Simulation summary

Crystal & Symmetry & Theory & Remark & Average electron effective mass [m0] \\
\hline
Cu2ZrWO6 & R-3, #148 & GGA-PBEsol & - & 0.53 \\
PbCdSSe & R3m, #160 & BLYP & doubtful & 0.17 \\
GeSb2Se4 & R3m, #160 & LDA & doubtful: the gap is so narrow that the bands may be inverted & 0.14 \\
Mg4SnPbO8 & F-43m, #216 & PBEsol+D3(BJ) & - & 0.17 \\